DFT results

Ga5P2As3 (Imm2) was studied in MACE-MPA-0 (machine-learned potential), where its bulk modulus equals 73 GPa.